First-principles data

At the DFT-r2SCAN level, Y3ONSe2 in C2/m shows a static dielectric constant of 14.9.
According to DFT-r2SCAN, ScSbO4 in Cmmm, orthorhombic has a static dielectric constant of 13.5.
At the r2SCAN and PBEsol+U level, Ca2CuFeO3S in P4/nmm shows a static dielectric constant of 47.6.
At the r2SCAN and r2SCAN+rVV10 level, zirconium diselenide (ZrSe2) in R-3m, rhombohedral shows a static dielectric constant of 40.8.
At the DFT-r2SCAN level, TaAlBaO5 in C2/c, monoclinic shows a static dielectric constant of 19.1.
At the r2SCAN and r2SCAN+rVV10 level, tin(II) phenylphosphonate (C6H5O3PSn) in Cc, monoclinic shows a static dielectric constant of 4.8.
At the DFT-r2SCAN level, Aurivillius-phase NbBi2O5F in Pca21, orthorhombic shows a static dielectric constant of 92.7.
At the DFT-r2SCAN level, Ga7AlO12 in P-1 shows a static dielectric constant of 10.6.
According to DFT-r2SCAN, silver hexacyanocobaltate (Ag3Co(CN)6) in P-31m, trigonal has a static dielectric constant of 4.2.
At the DFT-r2SCAN level, Mg5CdO6 in C2/m shows a static dielectric constant of 12.6.
At the r2SCAN+U and HSE06 level, VP2O7 in Fdd2, orthorhombic shows a static dielectric constant of 5.1.
As measured, ZrS2 (P-3m1) has a static permittivity of 34.5 (in the basal plane, infrared reflectivity). According to r2SCAN and r2SCAN+rVV10, ZrS2 in R-3m has a static dielectric constant of 30.2.
At the r2SCAN+U and HSE06 level, NiB2S4O16 in C2/c, monoclinic shows a static dielectric constant of 4.7.
According to r2SCAN and r2SCAN+rVV10, Zn2TeSe in P-4m2, tetragonal has a static dielectric constant of 10.0.
According to r2SCAN+U and HSE06, FeNiZnF6 in P42nm, tetragonal has a static dielectric constant of 6.2.
According to r2SCAN+U and HSE06, Ga2NiGeO6 in C2/c, monoclinic has a static dielectric constant of 9.9.